Task: estimate the AFQMC result for BS (space group Fmm2, No. 42).
Answer: cohesion energy 5.017 eV/atom

Task: estimate the AFQMC result for BiSI (space group P3m1).
Answer: cohesion energy 2.769 eV/atom

Q: What does AFQMC give for Ga3BP4 (space group Pmm2, No. 25)?
A: The cohesion energy is 4.009 eV/atom.

Q: What does AFQMC give for NaF (space group I4/mmm, No. 139)?
A: The cohesion energy is 3.889 eV/atom.
As measured, NaF (Fm-3m) has a cohesive energy of 182 kcal/mol (six-coordinate structure).